A neutral Ti-on-Zr antisite in ZrTi3Si4 [Pm] (32-atom cell) was studied in revTPSS, where its density of states N(E) averaged over approximately EF ± 0.4 eV equals 0.407 states/eV per atom. A neutral missing Mg atom in Hf2MgCaP4 [P4/mmm, tetragonal] (32 atoms/cell) was studied in DFT-PBE, where its density of states N(E) averaged over approximately EF ± 0.4 eV equals 0.371 states/eV per atom. A neutral missing Mo atom in Mo4ZrHf [F-43m, cubic] (24 atoms/cell) was studied in DFT-PBEsol, where its density of states N(E) averaged over approximately EF ± 0.4 eV equals 0.809 states/eV per atom. Within DFT-PBE, Ni3TaTi2Ge3 [Amm2, orthorhombic] is found to have a density of states N(E) averaged over approximately EF ± 0.4 eV of 0.694 states/eV per atom. Within DFT (LDA), PtNi3Si4 [Pm, monoclinic] is found to have a density of states N(E) averaged over approximately EF ± 0.4 eV of 0.294 states/eV per atom. Within SCAN, a W-for-vanadium substitution in half-Heusler CoVSb (1 in every 8 substituted) is found to have a density of states N(E) averaged over approximately EF ± 0.4 eV of 0.787 states/eV per atom, a spin polarization around the Fermi energy of 92.24 %, a total spin magnetic moment of the cell of 9.027 μB and a largest on-site spin moment of 1.815 μB. Within DFT-r2SCAN, a neutral missing Ti atom in TaTiSi4 [Amm2, orthorhombic] (30 atoms/cell) is found to have a density of states N(E) averaged over approximately EF ± 0.4 eV of 0.291 states/eV per atom. Within DFT (LDA), Ti4CN3 [Pm-3m] is found to have a density of states N(E) averaged over approximately EF ± 0.4 eV of 0.357 states/eV per atom. Al9NbTi2 [C2/m, monoclinic] was studied in DFT-r2SCAN, where its density of states N(E) averaged over approximately EF ± 0.4 eV equals 0.328 states/eV per atom. Within PBE+D3, a Bi-for-Te substitution (site 4 of 5) in In2Sb2SeTe5 [Cm, monoclinic] (doped with 10% bismuth) is found to have a density of states N(E) averaged over approximately EF ± 0.4 eV of 0.360 states/eV per atom. In4N3As [Cm] was studied in DFT-PBE, where its density of states N(E) averaged over approximately EF ± 0.4 eV equals 0.097 states/eV per atom. TiPdPt2Si3Ge [Pm] was studied in DFT-PBE, where its density of states N(E) averaged over approximately EF ± 0.4 eV equals 0.484 states/eV per atom. Sn2Au7Rb4 [R-3m, rhombohedral] was studied in DFT-PBE, where its density of states N(E) averaged over approximately EF ± 0.4 eV equals 0.260 states/eV per atom. A neutral missing C atom (site 1 of 3) in MoTi3Si2C6 [C2, monoclinic] (36 atoms/cell) was studied in DFT-PBEsol, where its density of states N(E) averaged over approximately EF ± 0.4 eV equals 0.469 states/eV per atom. Within DFT-PBE, a neutral missing Nb atom in VNb2CN2 [I4/mmm, tetragonal] (30 atoms/cell) is found to have a density of states N(E) averaged over approximately EF ± 0.4 eV of 0.446 states/eV per atom. A Bi-for-Ta substitution in NbTaP2 [Pmm2, orthorhombic] (1 in every 8 substituted) was studied in DFT-PBEsol, where its density of states N(E) averaged over approximately EF ± 0.4 eV equals 0.348 states/eV per atom.